Simulation summary

| formula | symmetry | method | result |
|---|---|---|---|
| U-Ni-Ru-Al compound U3NiRu2Al3 | P-62m | r2SCAN | largest on-site spin moment (sphere-integrated) 1.96 Bohr magnetons |
| strontium yttrium molybdenum oxide (Sr2YMoO6) | C2/m | r2SCAN+U | largest on-site spin moment (sphere-integrated) 0.52 Bohr magnetons |
| lithium mercury aluminum fluoride (Li2HgAlF8) | Cmmm | r2SCAN | largest on-site spin moment (sphere-integrated) 0.27 Bohr magnetons |
| Ni-Rh-Cu compound Ni2RhCu6 | P-6m2 | r2SCAN | largest on-site spin moment (sphere-integrated) 0.39 Bohr magnetons |
| gadolinium copper indium oxide (GdCu2InO4) | P-3m1 | r2SCAN | largest on-site spin moment (sphere-integrated) 6.84 Bohr magnetons |
| MgVP2O7 | P21/c | r2SCAN+U | largest on-site spin moment (sphere-integrated) 2.28 Bohr magnetons; ΔE (lowest non-altermagnetic order minus lowest altermagnetic order) -4.7 meV per magnetic atom |
| NiSeO2 | P1 | r2SCAN+U | largest on-site spin moment (sphere-integrated) 1.62 Bohr magnetons |
| CaZrMn4Si4 | P4/mmm | r2SCAN | largest on-site spin moment (sphere-integrated) 2.38 Bohr magnetons; ΔE (lowest non-altermagnetic order minus lowest altermagnetic order) -125 meV per magnetic atom |